Simulation summary

Formula	Symmetry	System	Functional	Lattice constant a [angstrom]	Unit cell dimension b [angstrom]	c lattice constant [angstrom]	Crystal density [g/cm3]	Average distance from each atom to its closest neighbor [angstrom]	Shortest bond length from Cu to its first coordination sphere [angstrom]
CuZr2	C2/m, #12	-2.4% biaxial strain in the (010) plane	DFT-PBEsol	10.22	3.301	7.897	7.382	2.609	2.455